[DFT (LDA)] CdBiS₂Br (space group C2/m), (100) face, 13.2 Å film: ionization energy = 5.35 eV
[hybrid DFT (HSE06)] Cd₆S₅Se (space group P3m1): computed widest gap near the Fermi level = 1.798 eV, computed gap between filled and empty levels = 1.798 eV
[PBE+D3(BJ)] BiSb3SeTe5 (space group Cm), neutral Sb vacancy (site 3 of 3), 30-atom cell: mean outward shift of the defect site's first shell of neighbours = -0.094 Å, largest shift of a host atom = 0.175 Å
[PET-OMAD-S (machine-learned potential)] Sc₃Ga₂N₅ (space group C2/m): formation energy = -1.29 eV per atom
[PET-OMat-S+D3(BJ) (machine-learned potential)] Sb₂Se₃ (space group Pnma), 2D sheet, 2 layers: cleavage energy = 0.53 J/m²
[DFT-PBEsol] VPtSi (space group F-43m), (110) surface, 6.1 Å film: work function = 4.74 eV
[PBE+D3(BJ)] Mg2Zn4SSe5 (space group P3m1): computed band gap = 1.43 eV
[DFT-PBEsol] MnPtSb (space group F-43m) (remark: doubtful: it includes the strain energy of another functional's geometry): formation energy = -0.21 eV per atom
[DFT-PBEsol] Li₄NiPdAs₄ (space group C2/m), (100) face, 6.3 Å film: surface energy = 0.35 J/m²
[HSE06@PBE] α-GaN, (101̄0) face, 5.6 Å film: computed band gap = 2.94 eV; vs lab value: bulk GaN (wurtzite, P63mc): band gap = 3.5 eV (300 K)
[DFT-PBE] B2 PdCu (space group Pm-3m), (110) surface, 14.7 Å film (remark: doubtful: it includes the strain energy of another functional's geometry): surface energy = 1.54 J/m²
[DFT-PBEsol] ZrTiSi₄ (space group F222), (110) face, 8.5 Å film: density of states within about 0.2 eV of the Fermi level = 0.613 states/eV per atom
[PET-OMAD-S (machine-learned potential)] Ga₂AlSb₃ (space group Imm2), (100) face, 8.7 Å film: surface energy = 0.55 J/m²
[HSE06@PBE] Sn₂SSe₃ (space group Pm), 2D sheet, 1 layer: computed band gap = 1.42 eV
[revPBE] AlBAsSb (space group R3m), (11-20) surface, 7.8 Å film: electron affinity = 4.22 eV
[PET-OMat-S (machine-learned potential)] FeCo₂Ni (space group I4̄m2): bulk modulus = 178 GPa